Na₂SiS₃ in Cmc2₁, no. 36, on the lattice of Ag2SiS3 by HSE06 → average nearest-neighbour interatomic distance 2.233 Å, average nearest-neighbor distance at the 4-coordinate Na site 2.608 Å
Ba2AgHg4Sb3 in P-4m2, on the lattice of Ba2AgAu4Sb3 by r²SCAN → average nearest-neighbour interatomic distance 2.928 Å, average first-shell bond length around the Hg site 2.798 Å